{"formula": "B20 CoSi", "sg": "P213", "case": "-0.5% biaxial strain in the (001) plane", "xc": "PBEsol0", "calculated direct gap Eg,dir [eV]": 0.810}
{"formula": "CsFeS2", "sg": "#71", "case": "-3% biaxial strain in the (001) plane", "xc": "PBEsol", "highest spin magnetic moment among all atomic sites [μ_B]": 2.596}
{"formula": "GaAlPSb", "sg": "#160", "case": "-1.5% biaxial strain in the (0001) plane", "xc": "PBEsol", "volume [Å³/atom]": 23.9}
{"formula": "Fe5Pd2PtNi2", "sg": "#99", "case": "on the lattice of Fe5Co2PtNi2", "xc": "r2SCAN", "net magnetic moment μ [μB per atom]": 1.80}